First-principles data

According to r²SCAN, ScPdAuGa (F-43m) has a C11 of 139 GPa, a C12 of 126 GPa and a C44 of 20.9 GPa. According to r2SCAN shifted to the HSE06 gap, monoclinic Ba2HgTeO6 (No. 12) has a calculated blueshift of the absorption onset from the bandgap of 0.66 eV, an E_onset (direct absorption, α = 10/μm) of 3.23 eV, a direct optical absorption coefficient α at λ = 589 nm of 0.00 per μm and a maximum theoretical PV efficiency for a 0.5-micrometer-thick absorber (direct absorption only) of 6.2 %. According to r²SCAN, orthorhombic BaLaAuO3 (barium lanthanum gold oxide) (No. 63) has a calculated Eg^dir of 2.80 eV and a calculated band gap in the presence of spin-orbit coupling of 2.56 eV. According to r2SCAN+rVV10, monoclinic C10H10Br2N6O2Zn (No. 11) has a hole eff. mass (11° from ab-plane normal) of 1.8 mₑ and an effective hole mass along a direction 11° from the a axis of 10 mₑ. At the r2SCAN+U level, monoclinic ZnFeGe2O6 (No. 15) shows a Pugh's ductility index (B/G) of 2.20, a compressional wave velocity of 5.81 km/s, a shear wave velocity of 3.09 km/s, a mean sound speed of 3.45 km/s, a Debye temperature of 457 K and a minimum lattice thermal conductivity κ_min of 1.3 W m⁻¹ K⁻¹. According to r²SCAN, 2H-Ge0.5Si0.5 has a bulk elastic modulus of 84 GPa. At the HSE level, orthorhombic Cs2AgCuBr4 (cesium silver copper bromide) (No. 70) shows a calculated Eg^dir of 3.52 eV and a calculated band gap in the presence of spin-orbit coupling of 3.50 eV. According to r²SCAN, Mg2Co5ZnB2 (P4/mbm) has a plasma frequency of 2.25 eV, a vF,rms of 2.29 ×10⁵ m/s, a product of resistivity and mean free path of 26.1 ×10⁻¹⁶ Ω m², a minimum plasma frequency of 1.98 eV, a largest principal value of ωp of 2.70 eV and a ρλ along the most favorable axis of 18.7 ×10⁻¹⁶ Ω m².